Simulation summary

Within PBEsol, Lu4S4TeSe in C2/m (remark: without LO-TO splitting) is found to have an ω_max(Γ) of 330 1/cm.
Ir3Ru in Imm2 was studied in SevenNet-0 (machine-learned potential), where its ω_max(Γ) of the simulation cell equals 110.9 1/cm and its mixing energy relative to Ru and Ir in the P63/mmc structure equals -18.05 meV per atom.